Calculated properties

witherite (BaCO3) (space group Pnma) by rSCAN → calculated smallest direct gap 4.949 eV